DFT-HSE06 gives Lu on Hf's site next to interstitial F in monoclinic HfO2 in P21/c (remark: Lu_Hf–F_i(+1) can rearrange into a lower defect; the host may rearrange around Lu_Hf–F_i(+1); a lower state of Lu_Hf–F_i(+1) may be missing; Lu_Hf–F_i can rearrange into a lower defect; shallow levels aren't counted) a max. stable charge state of 1 e.
DFT-HSE06 predicts that a Rb monovacancy (V_Rb) in AsPRb2Zn2 in P-6m2, hexagonal has a (0/−) thermodynamic transition level above the valence band edge of 0.05 eV and a (0/−) thermodynamic transition level below the conduction band edge of 1.13 eV.
DFT-r2SCAN gives the (010) N4WZn3 surface in Pmn21, orthorhombic (terminated by Zn2N2 over ZnWN, from the bulk band edges) an ionization potential (IP) of 5.7 eV.
DFT-HSE06 predicts that Te on Zn's site in defect chalcopyrite ZnGa2Te4 in I-4 has a (2+/+) thermodynamic transition level above the valence band edge of 0.09 eV, a (2+/+) thermodynamic transition level below the conduction band edge of 1.71 eV, a (+/0) thermodynamic transition level above the valence band edge of 0.45 eV, a (+/0) thermodynamic transition level below the conduction band edge of 1.35 eV, a (0/−) thermodynamic transition level above the valence band edge of 1.31 eV and a (0/−) thermodynamic transition level below the conduction band edge of 0.49 eV.
DFT-r2SCAN predicts that the (001) Ba2LaO6Ta surface in C2/m, monoclinic (terminated by half a plane of La over O, from the bulk band edges) has an electron affinity of -0.9 eV.
r2SCAN+rVV10 predicts that PS2ScSe2 in P-1, triclinic has an exfoliation energy per unit area of 14.4 meV/Å², an energy cost per atom of exfoliating a layer of 51 meV per atom, a monolayer ionization energy of 6.44 eV and a monolayer electron affinity of 4.66 eV.
DFT-r2SCAN gives the (110) Al16Ir7Sc6 surface in Fm-3m, cubic (terminated by half a plane of Al over Sc2Ir3Al8) a work function Φ of 4.4 eV.
DFT-r2SCAN gives the (10-10) surface of TiNb3S6 in P6322 (ending in half a plane of Nb2S4 over TiNb2S4) an outward relaxation of surface S atoms relative to the slab center of 0.09 Å and an outward relaxation of surface Nb atoms relative to the slab center of -0.28 Å.
DFT-HSE06 gives the (11-20) facet of holmium(III) hydroxide (Ho(OH)3) in P63/m, hexagonal (terminated by 2 H over O and O, from the bulk band edges) (remark: 4f levels left out) an electron affinity of 1.0 eV.
r2SCAN with HSE06 band edges predicts that a Sn-on-Bi substitution (Sn_Bi) in tetragonal zircon bismuth orthovanadate in I41/amd, tetragonal has a photoluminescence linewidth at 300 K for recombination of a valence-band hole with the defect in charge state -1 of 0.56 eV.
DFT-r2SCAN gives the (101) Ba2Cl2Cu3O4 surface in I4/mmm, tetragonal (terminated by half a plane of Cu over Ba) an outward relaxation of surface Cu atoms relative to the slab center of -0.30 Å.
DFT-r2SCAN gives the (20-1) Nb4Pt3Rh surface in C2/m, monoclinic (terminated by Pt over Nb, Pt, Nb and Rh and, on the other side, terminated by Nb over Pt, Nb and Rh) a mean specific surface energy of 2.80 J/m² and a tensile surface stress averaged over both faces and all in-plane directions of 0.9 N/m.
DFT-HSE06 predicts that the (11-2) I2Te2Th surface in C2/m, monoclinic (terminated by TeI over Th, from the bulk band edges) has an ionization potential (IP) of 5.7 eV.
DFT-HSE06 gives a S-on-Cl substitution (S_Cl) in Suzuki phase CdCl8Na6 (reduced coordinates (0.24, 0, 0), position 24e) a (0/−) thermodynamic transition level above the valence band edge of 2.50 eV and a (0/−) thermodynamic transition level below the conduction band edge of 3.09 eV.
r2SCAN+rVV10 gives OPuSbSe2 in P4/nmm, tetragonal an exfoliation energy per unit area of 34.6 meV/Å², an energy cost per atom of exfoliating a layer of 56 meV per atom, a monolayer density of states at the Fermi level of 0.47 per eV per atom, a single-layer work function Φ of 4.35 eV and a M_tot (monolayer) of 4.88 μB per formula unit.
r2SCAN with HSE06 band edges predicts that a Cl-on-O substitution (Cl_O) in zirconium tungstate (ZrW2O8) in P213, cubic (4a position with (x, y, z) = (0.48, 0.48, 0.48)) (remark: further charges may be stable) has a (+/0) thermodynamic transition level above the valence band edge of 3.88 eV and a (+/0) thermodynamic transition level below the conduction band edge of 1.30 eV.